Crystal	Case	Functional	Distance from As to Ga (the 3 nearest Ga among the neighbors of As and of its starting site) [Å]	Stretching force constant between As and Ga (the 3 nearest Ga among the neighbors of As and of its starting site) [eV/Å²]
β-gallium(III) oxide	substitutional arsenic on the oxygen site (As_{O}), threefold (two tetrahedral Ga neighbors) O site, charge -1, As relaxed off the site	HSE	2.24	14.1